[DFT-r2SCAN] LaGdIr6B4 (space group P6/mmm, #191): shear modulus = 112 GPa, Young's modulus = 292 GPa
[DFT-r2SCAN] Na2HgTe (space group Fm-3m, #225): shear modulus = 14 GPa, Young's modulus = 35 GPa